Calculated properties

| Formula | Symmetry | Case | Functional | Remark | ¹⁸⁹Os isotropic hyperfine coupling constant [MHz] |
|---|---|---|---|---|---|
| α-quartz silicon(IV) oxide | P3₂21 | Os substitutional on Si, charge +1, spin 1/2, about C2 symmetry, nucleus: Os with 4 O at 1.80 to 1.83 Å, part of the defect and with the most spin | PBEsol on HSE06 geometries | transition-metal guests' couplings missed their lab check; much of the isotropic part may be the PAW potential's error; the PAW potential made test molecules' isotropic parts too large; the orbital term is left out, and may be large; the isotropic part lacks core polarization | -311 |
| Si (elemental silicon) | - | Os interstitial, charge +1, spin 1/2, about D2d symmetry, nucleus: Os with 10 Si at 2.45 to 2.75 Å, part of the defect and with the most spin | PBEsol on HSE06 geometries | transition-metal guests' couplings missed their lab check; sensitive to the k-mesh; much of the isotropic part may be the PAW potential's error; the PAW potential made test molecules' isotropic parts too large; the orbital term is left out, and may be large; the isotropic part lacks core polarization | -50.8 |